DFT results

HSE06 on r2SCAN geometries predicts that an O atom (bonded to 2 In and 1 Zn; 3.78 Å from the defect) at interstitial H (charge +1; as a hydroxyl; nearest metals Ga at 2.3 Å, Zn at 2.5 Å, Zn at 2.6 Å, Ga at 2.6 Å and Zn at 2.8 Å) in InGaZnO<sub>4</sub> (amorphous, quench rate = 270 K/ps) (remark: such values missed their lab check; a learned potential made the glass; includes a lasting rearrangement of the glass) has an electric quadrupole coupling constant C_Q of the O-17 nucleus of 3.95 MHz.